Relaxed structures from a DFT study of interstitial He at the C core of the Frank partial of vacancy type in SiC (P63mc)

They can include metastable forms and reference structures, such as a clean host or a free molecule. Learned potentials proposed many of the starting structures, and made any amorphous part.

The defect in the dipole's cell (C360HeSi360, charge -2, net moment 0.4 μB), relaxed in r2SCAN:
721
Lattice="15.9459 -19.0004 0.0069 16.0182 19.0004 0.1043 0 0 12.3107" pbc="T T T"
C 14.03 -16.69 0.015
Si 15.851 -16.09 0.029
C 15.904 -14.163 0.034
Si 12.376 -13.304 0.013
C 12.388 -11.39 0.014
Si 15.94 -10.964 0.036
C 15.945 -9.071 0.034
C 16.053 -4.063 0.046
C 1.688 -0.309 0.017
Si 3.522 0.332 0.042
Si 17.696 -13.537 0.051
C 17.715 -11.62 0.052
Si 21.261 -10.86 0.071
C 21.26 -8.98 0.064
Si 19.48 -8.42 0.053
Si 24.805 -8.031 0.076
C 19.492 -6.538 0.052
C 24.808 -6.164 0.074
Si 21.248 -5.853 0.062
Si 26.527 -5.252 0.08
C 21.263 -3.994 0.065
Si 17.814 -3.434 0.056
Si 23.001 -3.302 0.075
Si 28.16 -2.324 0.091
C 17.886 -1.564 0.065
C 12.743 -1.541 0.069
C 23.157 -1.417 0.083
Si 11.043 -0.92 0.079
Si 16.152 -0.938 0.066
C 28.068 -0.273 0.107
Si 29.94 0.354 0.112
C 11.059 0.878 0.108
C 16.111 0.927 0.075
Si 24.448 1.259 0.129
Si 14.38 1.54 0.085
C 3.552 2.27 0.052
C 8.967 2.837 0.107
Si 5.348 2.981 0.09
C 24.701 3.097 0.1
Si 26.533 3.314 0.105
C 14.279 3.401 0.085
C 19.48 3.419 0.075
Si 10.716 3.734 0.095
Si 16.024 4.052 0.08
C 5.351 4.928 0.078
C 26.601 5.243 0.105
C 10.677 5.594 0.087
Si 7.101 5.76 0.084
C 16.002 5.928 0.08
Si 12.451 6.37 0.083
Si 17.77 6.569 0.079
C 7.124 7.665 0.076
C 12.467 8.248 0.08
Si 10.661 8.684 0.079
Si 15.995 9.079 0.079
C 10.668 10.563 0.075
He 7.271 1.004 0.189
Si 9.266 0.991 0.152
C 8.061 -3.407 1.338
Si 8.011 -5.276 1.44
C 9.731 -11.112 1.534
C 7.952 -8.411 1.504
Si 11.527 -8.172 1.533
C 11.549 -6.295 1.526
C 6.189 -5.68 1.493
Si 9.867 -3.085 1.518
C 2.646 -2.884 1.508
Si 4.486 -2.275 1.493
Si 0.749 0.332 1.547
C 16.759 -16.74 1.57
C 18.6 -14.173 1.594
C 13.23 -14.037 1.555
Si 15.021 -13.484 1.569
Si 20.378 -13.464 1.612
C 15.044 -11.567 1.572
C 20.393 -11.55 1.608
Si 18.601 -10.973 1.593
Si 13.287 -10.83 1.556
C 18.603 -9.08 1.589
C 13.279 -8.941 1.553
C 23.931 -8.741 1.614
Si 16.836 -8.45 1.576
Si 22.126 -8.29 1.605
C 16.859 -6.565 1.577
C 22.128 -6.428 1.602
Si 13.362 -5.851 1.555
Si 18.623 -5.928 1.589
Si 23.875 -5.698 1.611
C 18.661 -4.061 1.595
C 13.432 -4.003 1.569
C 23.851 -3.885 1.614
Si 15.21 -3.426 1.585
Si 20.411 -3.395 1.603
Si 25.495 -2.952 1.619
C 29.114 -2.934 1.628
C 15.302 -1.561 1.605
C 20.496 -1.542 1.605
C 10.045 -1.246 1.628
Si 24.224 -1.068 1.628
Si 13.58 -0.934 1.612
Si 18.744 -0.931 1.604
C 4.418 -0.318 1.595
C 30.876 -0.303 1.649
Si 27.179 0.525 1.649
C 13.559 0.912 1.629
C 18.671 0.929 1.605
Si 11.821 1.483 1.649
Si 22.186 1.482 1.585
Si 16.948 1.559 1.612
C 27.365 2.52 1.647
Si 2.628 2.904 1.584
Si 8.007 3.315 1.646
C 11.66 3.3 1.634
C 22.088 3.349 1.615
C 16.883 3.437 1.617
Si 23.875 3.779 1.634
Si 13.398 3.98 1.625
Si 18.638 4.05 1.615
C 8.016 5.221 1.627
C 23.929 5.635 1.632
C 13.361 5.832 1.622
C 18.634 5.93 1.618
Si 25.749 5.988 1.641
Si 9.768 6.096 1.625
Si 15.121 6.533 1.619
Si 20.416 6.496 1.619
C 9.796 7.979 1.619
Si 7.983 8.385 1.614
C 15.122 8.421 1.618
C 20.418 8.385 1.618
Si 23.992 8.701 1.623
Si 13.33 8.941 1.618
Si 18.661 9.078 1.617
C 13.323 10.841 1.616
C 18.652 10.982 1.614
Si 11.515 11.305 1.614
Si 22.213 11.407 1.61
Si 16.869 11.638 1.616
C 11.502 13.218 1.612
C 16.857 13.562 1.616
Si 13.223 14.094 1.617
Si 18.659 14.188 1.611
Si 14.97 16.758 1.625
C 8.829 -0.224 1.686
C 25.286 0.467 1.661
C 6.269 2.413 1.663
Si 29.174 3.025 1.656
C 7.491 -0.75 1.898
Si 6.093 0.475 2.093
Si 7.257 -2.543 2.81
Si 8.861 -7.884 3.04
C 8.865 -5.998 3.003
Si 5.347 -4.933 3.032
C 5.391 -2.966 3.009
C 14.03 -16.69 3.092
Si 15.851 -16.09 3.106
C 15.904 -14.163 3.111
Si 17.696 -13.536 3.129
Si 12.375 -13.304 3.091
C 17.715 -11.619 3.13
C 12.387 -11.39 3.092
Si 15.94 -10.963 3.114
Si 21.26 -10.86 3.149
Si 10.637 -10.589 3.075
C 15.945 -9.071 3.111
C 21.259 -8.979 3.142
C 10.614 -8.701 3.069
Si 14.188 -8.374 3.096
Si 19.479 -8.419 3.13
C 14.218 -6.5 3.096
C 19.492 -6.537 3.13
Si 15.999 -5.931 3.114
Si 21.248 -5.853 3.14
Si 10.689 -5.613 3.059
C 16.054 -4.063 3.124
C 21.263 -3.994 3.143
C 10.757 -3.753 3.068
Si 12.586 -3.366 3.105
Si 17.815 -3.434 3.133
C 17.886 -1.564 3.142
Si 16.153 -0.938 3.144
Si 21.358 -0.897 3.145
C 1.658 -0.312 3.09
Si 3.46 0.325 3.123
C 21.235 0.92 3.13
Si 19.523 1.545 3.142
C 3.543 2.274 3.132
C 19.553 13.522 3.149
Si 24.805 -8.031 3.154
C 24.808 -6.164 3.151
Si 26.527 -5.252 3.157
Si 23.001 -3.302 3.153
C 26.496 -3.33 3.159
Si 28.16 -2.324 3.169
C 12.735 -1.537 3.151
C 23.157 -1.417 3.161
Si 11.032 -0.916 3.166
C 28.069 -0.273 3.185
Si 29.942 0.354 3.19
C 11.027 0.882 3.192
C 16.113 0.927 3.152
Si 9.218 0.981 3.247
Si 24.448 1.259 3.207
Si 14.383 1.541 3.163
C 8.953 2.836 3.185
Si 5.335 3.034 3.174
C 24.701 3.097 3.177
Si 26.533 3.314 3.183
C 14.28 3.402 3.163
C 19.48 3.419 3.153
Si 10.717 3.731 3.173
Si 21.249 3.967 3.154
Si 16.025 4.053 3.157
C 5.343 4.953 3.156
C 26.601 5.243 3.183
C 10.675 5.592 3.165
Si 7.102 5.768 3.162
C 21.271 5.838 3.159
C 16.003 5.928 3.158
Si 23.072 6.31 3.167
Si 12.451 6.369 3.161
Si 17.77 6.569 3.156
C 7.124 7.668 3.154
C 12.467 8.248 3.158
C 23.074 8.188 3.161
C 17.769 8.465 3.156
Si 10.66 8.684 3.157
Si 21.325 8.947 3.157
Si 15.995 9.079 3.156
C 10.668 10.564 3.152
C 21.313 10.842 3.151
C 15.981 10.983 3.155
Si 14.181 11.555 3.155
Si 19.554 11.594 3.152
C 14.156 13.494 3.155
Si 15.938 14.192 3.156
C 15.907 16.119 3.161
Si 17.728 16.759 3.159
C 8.054 -3.386 4.433
Si 8.009 -5.266 4.522
Si 6.102 0.456 4.475
C 16.757 -16.74 4.649
C 13.23 -14.037 4.632
Si 15.021 -13.484 4.647
C 15.044 -11.566 4.649
C 9.731 -11.112 4.612
Si 13.287 -10.83 4.633
C 13.279 -8.941 4.631
C 7.951 -8.41 4.581
Si 11.527 -8.172 4.61
C 11.549 -6.295 4.603
Si 13.362 -5.851 4.632
C 6.189 -5.678 4.572
C 13.432 -4.003 4.645
Si 9.862 -3.077 4.601
C 2.641 -2.887 4.584
Si 4.478 -2.275 4.576
Si 0.747 0.333 4.634
C 18.598 -14.171 4.673
Si 20.376 -13.46 4.698
C 20.392 -11.547 4.689
Si 18.6 -10.972 4.672
C 18.603 -9.079 4.667
C 23.931 -8.74 4.692
Si 16.836 -8.449 4.653
Si 22.126 -8.29 4.682
C 16.859 -6.564 4.654
C 22.128 -6.428 4.68
Si 18.623 -5.928 4.667
Si 23.875 -5.698 4.689
C 18.661 -4.06 4.673
C 23.851 -3.885 4.692
Si 15.21 -3.426 4.662
Si 20.411 -3.395 4.68
Si 25.495 -2.952 4.696
C 29.114 -2.934 4.706
C 15.303 -1.561 4.681
C 20.496 -1.542 4.683
C 10.021 -1.237 4.713
Si 24.224 -1.069 4.706
Si 13.582 -0.933 4.688
Si 18.744 -0.931 4.682
C 4.37 -0.327 4.663
C 30.876 -0.303 4.73
C 25.285 0.467 4.738
Si 27.179 0.525 4.727
C 13.559 0.912 4.702
C 18.671 0.929 4.683
Si 11.821 1.485 4.723
Si 22.186 1.482 4.662
Si 16.948 1.559 4.69
C 6.273 2.427 4.72
C 27.365 2.52 4.724
Si 2.626 2.906 4.667
Si 29.173 3.025 4.733
Si 8.001 3.315 4.721
C 11.661 3.302 4.71
C 22.088 3.349 4.692
C 16.883 3.438 4.695
Si 23.875 3.779 4.712
Si 13.399 3.98 4.702
Si 18.638 4.05 4.693
C 8.016 5.222 4.704
C 23.929 5.635 4.71
C 13.361 5.833 4.699
C 18.634 5.93 4.695
Si 25.749 5.988 4.719
Si 9.767 6.096 4.703
Si 15.121 6.533 4.697
Si 20.416 6.496 4.697
C 9.796 7.979 4.697
Si 7.983 8.386 4.692
C 15.122 8.421 4.695
C 20.418 8.385 4.695
Si 23.992 8.702 4.7
Si 13.33 8.941 4.696
Si 18.661 9.078 4.694
C 13.323 10.841 4.694
C 18.652 10.982 4.692
Si 11.515 11.305 4.691
Si 22.214 11.409 4.688
Si 16.869 11.638 4.694
C 11.502 13.218 4.69
C 16.856 13.561 4.694
Si 13.223 14.093 4.695
Si 18.657 14.187 4.689
Si 14.97 16.758 4.704
C 8.786 -0.204 4.808
C 7.431 -0.724 5.082
Si 7.24 -2.484 5.912
C 10.614 -8.701 6.146
Si 8.861 -7.884 6.117
C 8.866 -5.998 6.079
Si 10.69 -5.613 6.136
Si 5.348 -4.928 6.111
C 10.759 -3.753 6.144
C 5.386 -2.964 6.09
C 14.029 -16.69 6.17
Si 15.849 -16.089 6.185
C 15.903 -14.162 6.189
Si 17.694 -13.535 6.207
Si 12.375 -13.304 6.169
C 17.714 -11.619 6.208
C 12.387 -11.39 6.17
Si 15.94 -10.963 6.191
Si 21.26 -10.858 6.228
Si 10.637 -10.589 6.153
C 15.945 -9.071 6.189
C 21.259 -8.978 6.22
Si 14.188 -8.374 6.173
Si 19.479 -8.419 6.208
Si 24.805 -8.031 6.231
C 14.217 -6.499 6.173
C 19.492 -6.537 6.207
C 24.808 -6.164 6.229
Si 15.999 -5.931 6.191
Si 21.248 -5.853 6.217
Si 26.527 -5.252 6.235
C 16.053 -4.063 6.201
C 21.263 -3.994 6.22
Si 12.587 -3.365 6.181
Si 17.814 -3.433 6.211
Si 23.001 -3.302 6.23
C 26.496 -3.33 6.237
Si 28.159 -2.324 6.246
C 17.886 -1.564 6.22
C 12.739 -1.537 6.224
C 23.157 -1.417 6.238
Si 11.038 -0.911 6.236
Si 16.152 -0.938 6.221
Si 21.358 -0.897 6.222
C 1.678 -0.308 6.171
Si 3.505 0.333 6.199
C 16.11 0.927 6.23
C 21.236 0.92 6.208
Si 14.38 1.54 6.24
Si 19.524 1.545 6.22
C 3.55 2.273 6.207
Si 5.347 2.994 6.244
C 14.279 3.402 6.24
C 19.48 3.419 6.231
Si 10.717 3.732 6.25
Si 21.249 3.967 6.232
Si 16.024 4.053 6.235
C 5.347 4.936 6.233
C 10.676 5.592 6.242
Si 7.1 5.764 6.24
C 21.271 5.838 6.236
C 16.002 5.928 6.235
Si 23.072 6.31 6.245
Si 12.451 6.369 6.239
Si 17.77 6.569 6.234
C 7.124 7.667 6.231
C 12.467 8.248 6.235
C 23.074 8.188 6.239
C 17.769 8.465 6.233
Si 10.661 8.684 6.235
Si 21.325 8.947 6.234
Si 15.995 9.079 6.234
C 10.668 10.564 6.23
C 21.313 10.842 6.228
C 15.981 10.983 6.233
Si 14.181 11.555 6.233
Si 19.554 11.595 6.23
C 14.156 13.495 6.233
C 19.554 13.523 6.227
Si 15.939 14.193 6.234
C 15.908 16.121 6.239
Si 17.731 16.763 6.238
C 28.066 -0.273 6.263
Si 29.938 0.354 6.268
C 11.042 0.887 6.265
Si 9.235 0.993 6.319
Si 24.448 1.259 6.285
C 8.957 2.841 6.259
C 24.701 3.097 6.255
Si 26.533 3.314 6.261
C 26.601 5.243 6.26
C 8.061 -3.406 7.505
C 6.19 -5.68 7.649
Si 8.012 -5.273 7.599
Si 4.482 -2.273 7.648
C 16.757 -16.74 7.725
C 18.599 -14.172 7.75
C 13.23 -14.037 7.71
Si 15.021 -13.484 7.725
C 15.044 -11.566 7.727
C 9.731 -11.112 7.689
Si 18.6 -10.972 7.749
Si 13.287 -10.83 7.711
C 18.603 -9.08 7.744
C 13.279 -8.941 7.708
C 7.952 -8.411 7.658
Si 16.836 -8.449 7.731
Si 11.527 -8.172 7.688
C 16.859 -6.564 7.732
C 11.549 -6.295 7.68
Si 13.362 -5.851 7.709
Si 18.623 -5.928 7.745
C 13.432 -4.002 7.722
Si 15.21 -3.426 7.739
Si 9.866 -3.08 7.675
C 2.643 -2.884 7.663
C 4.407 -0.318 7.734
Si 0.743 0.333 7.703
Si 22.186 1.482 7.74
Si 2.627 2.905 7.739
Si 20.376 -13.462 7.768
C 20.392 -11.549 7.764
C 23.931 -8.741 7.769
Si 22.126 -8.29 7.76
C 22.128 -6.428 7.758
Si 23.875 -5.698 7.767
C 18.661 -4.061 7.75
C 23.851 -3.885 7.77
Si 20.411 -3.395 7.758
Si 25.495 -2.952 7.774
C 29.113 -2.935 7.784
C 15.302 -1.561 7.759
C 20.496 -1.542 7.761
C 10.046 -1.241 7.783
Si 24.224 -1.069 7.784
Si 13.58 -0.933 7.766
Si 18.744 -0.931 7.759
C 30.873 -0.303 7.804
C 8.828 -0.204 7.835
C 25.285 0.467 7.816
Si 27.179 0.525 7.805
C 13.558 0.912 7.783
C 18.672 0.929 7.76
Si 11.819 1.484 7.802
Si 16.948 1.559 7.767
C 6.284 2.41 7.781
C 27.365 2.52 7.802
Si 29.173 3.025 7.812
Si 8.008 3.315 7.793
C 11.66 3.301 7.789
C 22.088 3.349 7.77
C 16.883 3.438 7.773
Si 23.876 3.779 7.79
Si 13.398 3.98 7.78
Si 18.638 4.05 7.77
C 8.016 5.221 7.781
C 23.929 5.635 7.788
C 13.361 5.832 7.777
C 18.634 5.93 7.773
Si 25.749 5.988 7.796
Si 9.767 6.095 7.78
Si 15.121 6.533 7.774
Si 20.416 6.496 7.774
C 9.796 7.978 7.774
Si 7.983 8.385 7.769
C 15.122 8.421 7.773
C 20.418 8.385 7.773
Si 23.992 8.701 7.777
Si 13.33 8.941 7.774
Si 18.661 9.078 7.772
C 13.323 10.84 7.771
C 18.652 10.982 7.769
Si 11.515 11.305 7.769
Si 22.213 11.408 7.766
Si 16.869 11.638 7.771
C 11.502 13.218 7.768
C 16.857 13.562 7.771
Si 13.223 14.093 7.772
Si 18.659 14.188 7.767
Si 14.969 16.758 7.78
C 7.481 -0.749 7.971
Si 6.102 0.481 8.152
Si 7.257 -2.521 8.98
C 14.031 -16.69 9.248
Si 12.375 -13.304 9.246
C 12.388 -11.391 9.247
Si 10.638 -10.59 9.23
C 10.615 -8.703 9.224
Si 8.862 -7.887 9.195
C 8.868 -6.005 9.157
Si 10.69 -5.614 9.214
Si 5.348 -4.932 9.187
C 10.76 -3.755 9.222
C 5.39 -2.965 9.164
C 1.656 -0.313 9.242
Si 15.851 -16.09 9.262
C 15.904 -14.163 9.267
Si 17.696 -13.537 9.285
C 17.715 -11.62 9.285
Si 15.94 -10.964 9.269
Si 21.261 -10.861 9.305
C 15.945 -9.071 9.267
C 21.259 -8.98 9.298
Si 14.189 -8.375 9.251
Si 19.479 -8.42 9.286
Si 24.805 -8.031 9.309
C 14.218 -6.5 9.25
C 19.492 -6.537 9.285
C 24.808 -6.164 9.307
Si 15.999 -5.931 9.269
Si 21.248 -5.853 9.295
Si 26.527 -5.252 9.313
C 16.054 -4.063 9.278
C 21.263 -3.994 9.298
Si 12.587 -3.367 9.26
Si 17.815 -3.434 9.288
Si 23.001 -3.302 9.308
C 26.496 -3.33 9.314
Si 28.16 -2.324 9.324
C 17.887 -1.564 9.297
C 12.738 -1.538 9.305
C 23.157 -1.417 9.316
Si 11.035 -0.917 9.32
Si 16.153 -0.938 9.298
Si 21.358 -0.897 9.3
C 28.069 -0.273 9.341
Si 3.46 0.322 9.267
Si 29.942 0.354 9.346
C 11.032 0.881 9.346
C 16.113 0.927 9.307
C 21.235 0.92 9.285
Si 14.384 1.541 9.317
Si 19.523 1.545 9.298
C 3.546 2.271 9.281
C 8.954 2.833 9.333
Si 5.342 3.021 9.317
C 24.701 3.097 9.333
Si 26.533 3.314 9.338
C 14.28 3.402 9.318
C 19.48 3.419 9.308
Si 10.716 3.73 9.327
Si 21.249 3.967 9.309
Si 16.025 4.053 9.313
C 5.347 4.945 9.305
C 26.601 5.243 9.338
C 10.675 5.591 9.32
Si 7.103 5.765 9.317
C 21.27 5.838 9.314
C 16.002 5.928 9.313
Si 23.072 6.31 9.323
Si 12.451 6.369 9.316
Si 17.77 6.569 9.312
C 7.125 7.667 9.309
C 12.467 8.248 9.313
C 23.075 8.188 9.316
C 17.769 8.465 9.311
Si 10.661 8.684 9.312
Si 21.325 8.946 9.312
Si 15.995 9.079 9.311
C 10.668 10.563 9.308
C 21.313 10.841 9.305
C 15.981 10.983 9.31
Si 14.181 11.555 9.31
Si 19.554 11.594 9.307
C 14.155 13.494 9.311
C 19.554 13.522 9.304
Si 15.938 14.191 9.311
C 15.905 16.118 9.316
Si 17.725 16.758 9.314
Si 9.22 0.975 9.389
Si 24.448 1.259 9.363
Si 6.095 0.43 10.526
C 8.062 -3.411 10.583
C 7.952 -8.412 10.736
C 6.19 -5.681 10.726
Si 8.013 -5.279 10.675
C 2.638 -2.89 10.738
Si 4.473 -2.279 10.725
C 16.76 -16.741 10.804
C 18.601 -14.174 10.828
C 13.23 -14.037 10.788
Si 15.021 -13.484 10.802
C 15.044 -11.567 10.805
C 20.394 -11.553 10.844
C 9.731 -11.113 10.767
Si 18.601 -10.974 10.827
Si 13.287 -10.83 10.789
C 18.604 -9.081 10.822
C 13.279 -8.941 10.786
C 23.931 -8.741 10.847
Si 16.836 -8.45 10.809
Si 22.126 -8.29 10.838
Si 11.527 -8.173 10.765
C 16.859 -6.565 10.809
C 22.128 -6.428 10.835
C 11.55 -6.296 10.758
Si 13.363 -5.852 10.786
Si 18.623 -5.928 10.822
Si 23.875 -5.698 10.844
C 18.661 -4.061 10.828
C 13.434 -4.004 10.8
C 23.851 -3.885 10.847
Si 15.211 -3.426 10.817
Si 20.411 -3.395 10.836
Si 9.865 -3.084 10.755
C 15.305 -1.562 10.836
C 20.496 -1.542 10.838
Si 13.584 -0.934 10.842
Si 18.743 -0.931 10.837
C 4.372 -0.333 10.803
Si 0.752 0.332 10.789
C 18.671 0.929 10.838
Si 22.186 1.482 10.818
Si 16.948 1.559 10.846
Si 2.63 2.903 10.819
C 22.088 3.349 10.848
Si 18.638 4.05 10.848
Si 7.983 8.384 10.847
Si 18.661 9.078 10.849
C 13.323 10.841 10.849
C 18.652 10.982 10.847
Si 11.515 11.305 10.847
Si 22.213 11.407 10.843
Si 16.868 11.637 10.849
C 11.502 13.218 10.845
C 16.855 13.56 10.849
Si 13.223 14.093 10.85
Si 18.656 14.185 10.844
Si 20.38 -13.468 10.852
Si 25.495 -2.952 10.852
C 29.114 -2.934 10.862
C 10.028 -1.244 10.868
Si 24.224 -1.069 10.861
C 30.878 -0.303 10.886
C 8.789 -0.218 10.938
C 25.286 0.467 10.894
Si 27.179 0.525 10.882
C 13.563 0.912 10.856
Si 11.826 1.484 10.874
C 6.271 2.411 10.86
C 27.365 2.52 10.88
Si 29.174 3.025 10.889
Si 8.005 3.309 10.87
C 11.66 3.301 10.866
C 16.882 3.437 10.851
Si 23.875 3.779 10.867
Si 13.398 3.98 10.858
C 8.017 5.218 10.858
C 23.929 5.635 10.865
C 13.361 5.832 10.855
C 18.634 5.93 10.851
Si 25.749 5.987 10.874
Si 9.767 6.095 10.858
Si 15.121 6.533 10.852
Si 20.416 6.496 10.852
C 9.797 7.978 10.852
C 15.122 8.421 10.851
C 20.418 8.385 10.85
Si 23.992 8.701 10.855
Si 13.33 8.941 10.851
Si 14.971 16.758 10.859
C 7.429 -0.771 11.108
Si 7.238 -2.498 12.034
C 8.868 -6.005 12.235
C 5.384 -2.967 12.239
Si 10.638 -10.59 12.308
C 10.615 -8.703 12.301
Si 14.188 -8.375 12.329
Si 8.862 -7.888 12.272
C 14.218 -6.5 12.329
Si 15.999 -5.931 12.347
Si 10.691 -5.616 12.291
Si 5.346 -4.931 12.264
C 10.762 -3.757 12.299
Si 12.589 -3.369 12.337
C 26.496 -3.33 12.392
Si 21.358 -0.897 12.378
C 21.235 0.92 12.363
Si 19.523 1.545 12.375
Si 21.249 3.967 12.387
C 21.27 5.838 12.392
Si 23.072 6.31 12.4
C 23.074 8.188 12.394
C 17.769 8.465 12.389
Si 21.325 8.946 12.389
C 21.312 10.841 12.383
C 15.981 10.983 12.388
Si 14.181 11.555 12.388
Si 19.553 11.594 12.385
C 14.156 13.495 12.389
C 19.552 13.521 12.381
Si 15.939 14.193 12.389
C 15.909 16.121 12.394
Si 17.733 16.763 12.393
